Simulation summary

Task: estimate the WC result for tetragonal VTiO4 (I4_1md, #109) (remark: doubtful: it includes the strain energy of another functional's geometry).
Answer: energy relative to the composition-weighted average of VO2 and TiO2 in their P42/mnm forms 18.36 meV atom⁻¹